First-principles data

With r2SCAN, we obtain for EuPd in Cmcm, orthorhombic a mean carrier speed at the Fermi energy of 0.489 10⁵ m/s, a spin polarisation in the vicinity of the Fermi level of 95.86 % and a maximum site-projected spin moment of 6.477 μ_B.